ZrNi2Si2 [I4/mmm, No. 139], P = 5 GPa
functional: GGA-PBEsol
relative volume change: -2.534 %

HgBe3S2Se2 [Pmm2], -0.8% biaxial strain in the (001) plane
functional: r2SCAN meta-GGA
maximum first-shell Se–neighbour separation r_max: 2.241 angstrom
strain perpendicular to the (001) plane: 0.706 %